At the DFT (r2SCAN) level, orthorhombic SrLaAl₃O₇ in Cmm2 shows a root-mean-square displacement of Sr along one axis at 298 K of 0.084 Å, a root-mean-square displacement of La along one axis at 298 K of 0.075 Å, a root-mean-square displacement of Al along one axis at 298 K of 0.068 Å and a root-mean-square displacement of O along one axis at 298 K of 0.088 Å. At the DFT (r2SCAN) level, tetragonal K₂BaTa₂O₇ in I4/mmm (at 300 K) shows an intragranular κ_lat along the a axis (grain size 100 nm) of 6.0 W/mK, an intragranular κ_lat along the b axis (grain size 100 nm) of 6.0 W/mK and a lattice thermal conductivity along the c axis within a single 100 nm grain of 1.4 W/mK. According to r2SCAN+rVV10, orthorhombic Rb₂Hg₃Se₄ in Ibam has a vibrational Helmholtz free energy at 50 K of 14 meV per atom, a vibrational Helmholtz free energy at 100 K of 3 meV per atom, a vibrational Helmholtz free energy at 200 K of -34 meV per atom, a vibrational Helmholtz free energy at 298 K of -82 meV per atom, a vibrational Helmholtz free energy at 600 K of -275 meV per atom and a vibrational Helmholtz free energy at 1000 K of -591 meV per atom. At the DFT (r2SCAN) level, Mg2Ta2O7 in P-1 (at 600 K) shows an intragranular κ_lat along the a axis (grain size 100 nm) of 2.0 W/mK, an intragranular κ_lat along the b axis (grain size 100 nm) of 2.2 W/mK and a lattice thermal conductivity along the c axis within a single 100 nm grain of 2.1 W/mK. According to HSE06 + SOC, CrB-type zirconium monosilicide has a Seebeck coefficient at zero doping and T = 300 K of -11 μV K⁻¹, a Seebeck coefficient at zero doping and T = 600 K of -21 μV K⁻¹ and a Seebeck coefficient at zero doping and T = 900 K of -30 μV K⁻¹. At the r2SCAN + SOC level, holes in monoclinic tantalum triselenide in P2₁/m (remark: The undoped crystal's own electrons and holes change the coefficient by 10 μV/K or more up to 10²⁰ per cm³ at 300 K, up to 10²¹ at 600 K and up to 10²¹ at 900 K, and the second set's often at heavier doping and lower temperature too. Those values hang on the overlap, and on giving electrons and holes the same relaxation time. r2SCAN can close a real gap. HSE06 gives these bands no gap) shows a max. power factor/τ (T = 300 K) of 6.8 ×10¹⁰ W/(m K² s), a max. power factor/τ (T = 600 K) of 6.3 ×10¹⁰ W/(m K² s) and a max. power factor/τ (T = 900 K) of 5.3 ×10¹⁰ W/(m K² s). According to HSE06 + SOC, electrons in tetragonal bismuth copper selenium oxide in P4/nmm has a Seebeck coefficient at 300 K and a carrier concentration of 1e+18 cm⁻³ of -312 μV K⁻¹, a Seebeck coefficient at 300 K and a carrier concentration of 1e+19 cm⁻³ of -148 μV K⁻¹ and a Seebeck coefficient at 300 K and a carrier concentration of 1e+20 cm⁻³ of -67 μV K⁻¹. According to r2SCAN+rVV10, β-GaS in P63/mmc (at 600 K) has a third- to second-order force ratio F_3/F_2 in percent at classical thermal displacements of 23, a Γ_4ph as a percentage of Γ_total for heat-carrying phonons of 20 and a percentage of lattice thermal conductivity from wave-like tunnelling of 1. At the DFT (r2SCAN) level, β-oxovanadium(V) phosphate (at 600 K) shows a third- to second-order force ratio F_3/F_2 in percent at classical thermal displacements of 19, a Γ_4ph as a percentage of Γ_total for heat-carrying phonons of 20 and a percentage of lattice thermal conductivity from wave-like tunnelling of 26. According to DFT (r2SCAN), orthorhombic BiGaO₃ in Pmc2₁ has an effective e_33 along the optimum direction of 4.63 C/m2, a largest longitudinal piezoelectric charge coefficient of 34.6 pC/N, a maximum shear piezoelectric coefficient d of 82.5 pC/N, a hydrostatic charge coefficient d_h (absolute value) of 19.6 pC/N, a largest longitudinal open-circuit electric field per unit uniaxial stress of 108 mV m/N and a highest electromechanical coupling constant K² (thickness mode) of 22.2 %. At the r2SCAN + SOC level, holes in orthorhombic Sc₃IrC₄ in Immm (remark: The undoped crystal's own electrons and holes change the coefficient by 10 μV/K or more up to 10²¹ per cm³ at 300 K, up to 10²¹ at 600 K and up to 10²¹ at 900 K, and the second set's often at heavier doping and lower temperature too. Those values hang on the overlap, and on giving electrons and holes the same relaxation time. r2SCAN can close a real gap) shows a max. power factor/τ (T = 300 K) of 1.4 ×10¹⁰ W/(m K² s), a max. power factor/τ (T = 600 K) of 5.4 ×10¹⁰ W/(m K² s) and a max. power factor/τ (T = 900 K) of 9.7 ×10¹⁰ W/(m K² s). According to DFT (r2SCAN), half-Heusler zirconium nickel stannide in F4̄3m has a static dielectric constant κ of 24.7. According to r2SCAN and r2SCAN+rVV10, tetragonal RbBPh4 in I4̄2m has a n_o of 1.656 and a refractive index for light polarized along the c axis of 1.640. According to DFT (r2SCAN), hexagonal Y₃Mg₃PdCu₂ in P6̄2m has a Δ_SC of 0.19 meV, a relative variation of the superconducting energy gap Δ of 32 %, a superconducting London penetration depth of 66 nm, a ξ of 250 nm, a γ (with electron-phonon mass enhancement) of 30 mJ/(K² mol of formula units) and a spin-summed Fermi-level DOS of 0.92 per eV per atom. According to r2SCAN and r2SCAN+rVV10, monoclinic SbP₅ in Cm has a refractive index for light polarized at θ = 21° from z and φ = 0° from x of 3.186, a n_b of 3.529 and a refractive index for light polarized at θ = 69° from z and φ = 180° from x of 3.687. At the DFT (r2SCAN) level, SrBi2Nb2O9 in Cmc21 shows a dominant Raman mode frequency of 209 cm^-1, an area percentage of the strongest Raman peak of 12, an absolute Raman scattering efficiency of the strongest line of 490 ×10⁻⁹ per cm per sr, a summed Raman efficiency ΣS_i (all peaks) of 4000 ×10⁻⁹ per cm per sr and an average electronic permittivity ε_el of 5.43. At the DFT (r2SCAN) level, cubic silicon(IV) oxide in I4̄3m shows a position of the strongest infrared absorption band of 1093 cm^-1, an absolute infrared intensity of the most intense band of 1841 km/mol, a total integrated IR intensity of 2414 km/mol and a highest longitudinal-optic (LO) polar mode frequency of 1230 cm^-1. At the HSE06 + SOC level, electrons in monoclinic CaNb₂O₃(PO₄)₂ in C2/c shows a max. power factor/τ (T = 300 K) of 14 ×10¹⁰ W/(m K² s), a max. power factor/τ (T = 600 K) of 23 ×10¹⁰ W/(m K² s) and a max. power factor/τ (T = 900 K) of 30 ×10¹⁰ W/(m K² s). At the r2SCAN+U level, trigonal LiMnVF₆ in P321 shows a F c-axis RMS displacement at 298 K of 0.108 Å and a r.m.s. amplitude of thermal vibration of F transverse to the c-axis at T = 298 K of 0.105 Å. Experimentally, Fe(SO4)(OH) (phase not stated) has a refractive index of 1.783 (at 589 nm, least principal value). According to hybrid DFT (HSE06), tavorite-type ferric hydroxysulfate has an ε_inf of 3.30, an index of refraction of 1.82, a double refraction of 0.095, an optical reflectivity at photon energies below E_g of 0.084 and an electronic contribution to the polarizability of 8.84 Å³ per formula unit. At the r2SCAN+U level, Sr3CoRuO6 in C2/c (at 600 K) shows a third- to second-order force ratio F_3/F_2 in percent at classical thermal displacements of 22, a Γ_4ph as a percentage of Γ_total for heat-carrying phonons of 19 and a percentage of lattice thermal conductivity from wave-like tunnelling of 34. According to r2SCAN + SOC, monoclinic Bi₃SeS₃ in P2₁/m (remark: The undoped crystal's own electrons and holes change the coefficient by 10 μV/K or more up to 10²¹ per cm³ at 300 K, up to 10²¹ at 600 K and up to 10²¹ at 900 K, and the second set's often at heavier doping and lower temperature too. Those values, of which some even have their sign reversed, hang on the overlap, and on giving electrons and holes the same relaxation time. r2SCAN can close a real gap. HSE06 gives these bands no gap) has a S (undoped, τ ∝ 1/DOS, 300 K) of 0 μV K⁻¹, a S (undoped, τ ∝ 1/DOS, 600 K) of 6 μV K⁻¹ and a S (undoped, τ ∝ 1/DOS, 900 K) of 11 μV K⁻¹. According to r2SCAN + SOC, monoclinic Sb₂OSe₂ in C2/m (remark: The undoped crystal's own electrons and holes change the coefficient by 10 μV/K or more up to 10¹⁹ per cm³ at 900 K, and the second set's often at heavier doping and lower temperature too. Those values, of which some even have their sign reversed, hang on the gap, and on giving electrons and holes the same relaxation time. r2SCAN usually makes a gap too narrow. HSE06 gives these bands a gap of 1.35 eV) has a largest principal value of the undoped σ/τ tensor at 600 K of 0.0021 ×10¹⁸ per Ω m s, a largest principal value of the undoped σ/τ tensor at 900 K of 0.11 ×10¹⁸ per Ω m s, a relaxation-time-normalized conductivity at 600 K (undoped, second-highest principal value) of 0.00025 ×10¹⁸ per Ω m s, a relaxation-time-normalized conductivity at 900 K (undoped, second-highest principal value) of 0.012 ×10¹⁸ per Ω m s, a σ/τ (no doping, third principal direction, T = 600 K) of 0.00025 ×10¹⁸ per Ω m s and a σ/τ (no doping, third principal direction, T = 900 K) of 0.0096 ×10¹⁸ per Ω m s. At the DFT (r2SCAN) level, triclinic Sr₃Al₄O₉ in P1̄ shows a Sr a-axis RMS displacement at 298 K of 0.086 Å, an rms vibrational amplitude of Sr in the b direction at 298 K of 0.087 Å, a Sr c-axis RMS displacement at 298 K of 0.087 Å, an Al a-axis RMS displacement at 298 K of 0.077 Å, an rms vibrational amplitude of Al in the b direction at 298 K of 0.073 Å and an Al c-axis RMS displacement at 298 K of 0.074 Å.